DFT results

DFT-LDA gives Fe2 Ni2 S1 Te3 Tl2 [C2] (remark: not the ground state; doubtful: it includes the strain energy of another functional's geometry) an energy of mixing from FeNiTlS2 and FeNiTlTe2 in the I-4m2 structure of 12.13 meV/atom.